Calculated properties

r²SCAN gives a neutral tungsten-on-germanium antisite (W_Ge) in Ge2RuW in Fm-3m (32-atom cell, from the pure elements) a defect formation enthalpy ΔHf of -0.40 eV.
r2SCAN+D3(BJ) predicts that a neutral zirconium vacancy (V_Zr) (site 3 of 3) in P2S4Zr5 in R-3m (33-atom cell, from the pure elements) has a defect formation enthalpy ΔHf of 5.77 eV.
r2SCAN+D3(BJ) gives a neutral ruthenium vacancy (V_Ru) (12-fold site) in As4Ru6Y in P-6m2 (33-atom cell, from the pure elements) (remark: doubtful: it includes the strain energy of another functional's geometry) a defect formation enthalpy ΔHf of 0.83 eV.
GGA-PBEsol predicts that a neutral rhodium-on-bismuth antisite (Rh_Bi) in BiLa5Rh2 in Fmmm (32-atom cell, from the pure elements) has a defect formation enthalpy ΔHf of 1.24 eV.
PET-OMAD-S (machine-learned potential) predicts that a neutral V-on-Au antisite in V2MoAu in P4/mmm (32-atom cell, from the pure elements) has a defect formation enthalpy ΔHf of 0.09 eV.
MS-B86bl predicts that a neutral barium vacancy (V_Ba) in barium hexaboride (BaB6) in Pm-3m (56-atom cell, Ba-rich) has a defect formation enthalpy ΔHf of 5.37 eV.
PET-OMAD-S (machine-learned potential) gives a neutral platinum-on-hafnium antisite (Pt_Hf) in HfPdPtSc in F-43m (32-atom cell, from the pure elements) a defect formation enthalpy ΔHf of -0.77 eV.
PET-OMAD-S (machine-learned potential) predicts that a neutral aluminum-on-titanium antisite (Al_Ti) in AlPt2SrTi in I-4m2 (25-atom cell, from the pure elements) has a defect formation enthalpy ΔHf of -0.48 eV.
HSE gives a neutral sulfur vacancy (V_S) in Pb6S2Se3Te in P-1 (36-atom cell, from the pure elements) (remark: doubtful: it includes the strain energy of another functional's geometry) a defect formation enthalpy ΔHf of 2.25 eV.
SevenNet-l3i5 (machine-learned potential) predicts that neutral interstitial yttrium (Y_i) in P2Pd4Y in P42/mnm (28-atom cell, from the pure elements) (remark: doubtful: the cell, or its vacuum, may be too small for this result) has a defect formation enthalpy ΔHf of 2.86 eV.
GGA-PBEsol gives a neutral Sr interstitial in Sr2Cu4ZnSi3 in P-4m2 (30-atom cell, from the pure elements) a defect formation enthalpy ΔHf of 4.04 eV.
r2SCAN+SOC gives a neutral titanium-on-palladium antisite (Ti_Pd) (12-fold site) in Pd5SiTi in P4/mmm (28-atom cell, from the pure elements) (remark: doubtful: it includes the strain energy of another functional's geometry) a defect formation enthalpy ΔHf of 1.17 eV.
GGA-PBEsol gives a neutral hafnium-on-germanium antisite (Hf_Ge) in Ge3HfN8Si2 in R3m (28-atom cell, from the pure elements) a defect formation enthalpy ΔHf of -2.55 eV.
r²SCAN gives a neutral copper-on-selenium antisite (Cu_Se) (4-fold site) in CsCuSe3Zr in Cmcm (36-atom cell, from the pure elements) a defect formation enthalpy ΔHf of 3.96 eV.
GGA-PBEsol gives neutral interstitial potassium (K_i) in KPSe5Ti in P-1 (32-atom cell, from the pure elements) a defect formation enthalpy ΔHf of -1.35 eV.
r2SCAN+rVV10 gives a neutral W vacancy (site 1 of 3) in W2Se3Te in P-6m2 (36-atom cell, from the pure elements) a defect formation enthalpy ΔHf of 5.06 eV.
optB88-vdW predicts that neutral interstitial zirconium (Zr_i) in HfTe6TiZr in P3m1 (36-atom cell, from the pure elements) (remark: doubtful: it includes the strain energy of another functional's geometry) has a defect formation enthalpy ΔHf of -0.44 eV.
HSE gives a neutral nitrogen-on-carbon antisite (N_C) in CN2NbZr2 in I4/mmm (30-atom cell, from the pure elements) (remark: doubtful: it includes the strain energy of another functional's geometry) a defect formation enthalpy ΔHf of -1.02 eV.
HSE predicts that a neutral magnesium vacancy (V_Mg) in AlMgRh2 in Fm-3m (32-atom cell, from the pure elements) (remark: doubtful: it includes the strain energy of another functional's geometry) has a defect formation enthalpy ΔHf of 3.38 eV.
r²SCAN predicts that neutral interstitial oxygen (O_i) in AgO3Ru in Pmmm (30-atom cell, from the pure elements) has a defect formation enthalpy ΔHf of 1.60 eV.
r²SCAN predicts that a neutral Ag vacancy in BaAgBi in P-6m2 (24-atom cell, from the pure elements) has a defect formation enthalpy ΔHf of 0.41 eV.
HSE gives a neutral Pd vacancy (9-fold site) in GdPdIn in P31m (27-atom cell, from the pure elements) (remark: doubtful: it includes the strain energy of another functional's geometry) a defect formation enthalpy ΔHf of 2.33 eV.
LDA predicts that neutral platinum incorporated on the Cm sublattice (Pt_Cm) in CmPt2 in Fd-3m (24-atom cell, Cm-rich) has a defect formation enthalpy ΔHf of 3.55 eV.
LDA predicts that neutral interstitial rhodium (Rh_i) in AuBa5Rh2 in Fmmm (32-atom cell, from the pure elements) (remark: doubtful: it includes the strain energy of another functional's geometry) has a defect formation enthalpy ΔHf of 0.51 eV.